Calculated properties

ZrCo5 (F-43m) / SevenNet-l3i5 (machine-learned potential) / ΔEf -0.1 eV/atom
ordered Zr0.25Ti0.75Si0.75Ge0.25 (Pm), +1.8% shear strain between [100] and [010] / vdW-DF3-opt1 / near-Fermi-level density of states (DOS, window half-width ≈ 0.2 eV) 0.391 states/eV per atom
Li4TiS4 (I-42m) / WC / single-crystal elastic constant C13 16.89 GPa / single-crystal elastic constant C33 27.17 GPa / single-crystal elastic constant C44 8.85 GPa / νH 0.294 / isotropic aggregate VP 4.738 km/s / transverse acoustic velocity vT in polycrystalline form 2.559 km/s
CoPd (Pmma), +3% biaxial strain in the (001) plane / DFT-PBEsol / orbital magnetic moment μL of the most magnetic species 0.107 μB / E(ε) − E(0) 23.56 meV atom⁻¹ / ⟨σ∥⟩ (tension positive) 9.346 GPa